Be₂MgTe₃ in Cc, #9
functional: an optimally tuned hybrid (PBE-based)
tuned short-range exact-exchange mixing parameter: 41.3 %
quadratic spread of the Wannier function used to tune the functional: 2.82 Å²